{"formula": "Si-doped polar orthorhombic ZrO₂ (Pca2₁) with Si on 6.25% of cation sites", "case": "(111) film, -1% biaxial strain, one Zr₃₀Si₂O₆₄ SQS", "xc": "DFT (LDA)", "remark": "not checked against measurements", "theoretical bandgap (counting any defect levels) [eV]": 3.89}
{"formula": "gaseous PCl2(NEtMe)", "case": "name: dichloro(ethylmethylamino)phosphine", "xc": "ωB97M-V//ωB97X-D3(BJ)", "contribution of nitrogen 2p atomic orbitals to the molecular orbital that loses an electron on vertical ionization [%]": 63, "contribution of chlorine 3p atomic orbitals to the molecular orbital that loses an electron on vertical ionization [%]": 13, "contribution of hydrogen 1s atomic orbitals to the molecular orbital that loses an electron on vertical ionization [%]": 11, "contribution of carbon 2p atomic orbitals to the molecular orbital that loses an electron on vertical ionization [%]": 9, "rms radius of the hole orbital for vertical ionization [angstrom]": 1.8}
{"formula": "alpha-aluminium oxide", "sg": "R-3c", "case": "W_Al defect, most stable geometry for each charge state", "xc": "DD-r2SCAN", "remark": "not checked against measurements", "relaxation volume at charge +2, Fermi level at the top of the valence band [Å³]": 9.2, "relaxation volume (charge state +2, electron reservoir at the CBM) [Å³]": 25.3}
{"formula": "isolated neutral Ag–Pt atom pair", "case": "lowest electronic state found, unrestricted calculation", "xc": "scalar-relativistic r2SCAN", "remark": "spin-contaminated, so the true ground state's may differ", "net number of unpaired spins at a separation of 0.45 Å": 1, "net number of unpaired spins at a separation of 0.5 Å": 1, "net number of unpaired spins at a separation of 1.2 Å": 1, "net number of unpaired spins at a separation of 1.3 Å": 1}